Crystal & Case & Method & Remark & Result \\
\hline
OH-terminated α-cristobalite SiO$_{2}$(101), 4.9 single SiOH/nm² & reaction Fe(CO)5 → Fe(CO)4* + CO (neutral ligand's displacement), 1.63 nm² slab cell & r²SCAN+rVV10 & not checked against measurements & surface reaction barrier from the adsorbed reactant, E$_{act}$ 1.65 eV; ΔE‡ measured from the infinitely separated reactants 1.12 eV; barrier for the back reaction of the adsorbed products 0.39 eV; overall barrier height, largest energy difference between any state and a later, higher one, counting desorption 1.65 eV \\
Si (001) 2x1 (clean surface) & reaction GeH3C4H9(g) → GeH2C4H9* + H* (dissociative adsorption) at neighbouring atoms of two dimers in one row (bare Si and bare Si), periodic cell with a 2.36 nm² cross section & r²SCAN+rVV10 & this method missed its lab check on barriers; a state with two lone dangling bonds may have a lower, spin-polarized form & E(TS) − E(adsorbed reactants) 0.38 eV; energy of the activated complex with the isolated reactants taken as zero -0.46 eV; barrier ΔE‡ to the back reaction 2.02 eV; overall ΔE‡ (greatest rise from any state to any that follows it) 0.38 eV \\